Calculated properties

antipolar o-Hf₀.₅Zr₀.₅O₂ (201) film (Pbca, freestanding, 8 cation layers thick), pristine surface, alternating planes of hafnium and zirconium, indexed using lattice parameters 10.0, 5.2 and 5.1 Å; LDA on r2SCAN+rVV10 geometries (remark: not checked against measurements); surface energy (mean of both faces) 1.77 J/m²; energy relative to the bulk monoclinic (P21/c) phase 542.4 meV per cation; energy of the crystal that it was cut from relative to the bulk monoclinic (P21/c) phase 26.8 meV per cation; magnitude of the difference between its faces' vacuum levels 0.01 eV
vacuum-separated HfO₂ (111) slab containing 5 cation layers and constructed from the monoclinic structure (space group P21/c), zero adsorbate coverage; r2SCAN+rVV10 (remark: not checked against measurements); surface energy (mean of both faces) 1.73 J/m²; energy relative to the bulk monoclinic (P21/c) phase 524.6 meV per cation; magnitude of the difference between its faces' vacuum levels 0.00 eV
antipolar o-ZrO₂ (211) film (Pbca, freestanding, 2 cation layers thick), clean slab, indexed to a 10.1 × 5.3 × 5.1 Å bulk cell; PBEsol on r2SCAN+rVV10 geometries (remark: not checked against measurements; it may have no barrier to the lower form; only metastable); surface energy (mean of both faces) 1.19 J/m²; energy relative to the bulk monoclinic (P21/c) phase 886.0 meV per cation; magnitude of the difference between its faces' vacuum levels 0.00 eV
free-standing α-Al₂O₃(101̄0) thin film (corundum, R3̄c, 12 cation layers), H₂O adsorbed on both surfaces at 6 per 62 Å² each, indexed to lattice parameters 4.8, 4.8 and 13.0 Å; r2SCAN on r2SCAN+rVV10 geometries (remark: the same calculation in r2SCAN+rVV10 missed its lab check); surface energy (mean of both faces, relative to the crystal and free H2O at 0 K) -0.33 J/m²; energy change from the bare film (per H2O taken up, negative if favorable) -1.747 eV
free-standing rutile (P42/mnm) TiO₂(110) slab with 4 cation layers, lattice relaxed parallel to the surface, original as-cut areas, both faces bare; PBEsol on r2SCAN+rVV10 geometries (remark: not checked against measurements); surface energy (mean of both faces) 0.51 J/m²; magnitude of the difference between its faces' vacuum levels 0.00 eV
(101̄1)-oriented Ti₅Si₃ surface (P6₃/mcm), outer planes as cut: Si/Ti/TiSi/Ti at depths of 0.0/0.1/0.4/0.8 Å; rev-vdW-DF2 (remark: not checked against measurements); surface energy (at mid-range chemical potentials) 2.49 J/m²; surface energy (Si-poor limit) 2.58 J/m²; surface energy (Si-rich limit) 2.41 J/m²
free-standing (0001) film of 6 cation layers cut from hexagonal (P-3m1) La2O3, clean slab, indexed to a 3.9 × 3.9 × 6.1 Å bulk cell; LDA on r2SCAN+rVV10 geometries (remark: not checked against measurements); surface energy (mean of both faces) 0.96 J/m²; energy relative to the bulk hexagonal (P-3m1) phase 267.5 meV per cation; magnitude of the difference between its faces' vacuum levels 0.00 eV